First-principles data

Crystal & Symmetry & Theory & Remark & Alloy formation enthalpy from the P2/m parent compounds PdAgO$_{2}$ and NiAgO$_{2}$ [meV atom⁻¹] \\
\hline
monoclinic NiPdAg$_{2}$O$_{4}$ & P2/m & r²SCAN & doubtful: the cell and its end members may not have kept one structure & 36.71 \\